ZnSbF6 (space group R-3, rhombohedral) by r2SCAN meta-GGA → real part of the relative permittivity at 633 nm 1.6, ε_2 at 633 nm 0.06
C21H10BrClMnNO4 (space group P-1, triclinic) by r²SCAN+rVV10 → average Bader volume per N atom 12.1 Å³, average Bader volume per H atom 6.7 Å³, average Bader volume per Mn atom 8.3 Å³, average Bader volume per C atom 10.2 Å³, average Bader volume per O atom 19.0 Å³, average Bader volume per Br atom 38.3 Å³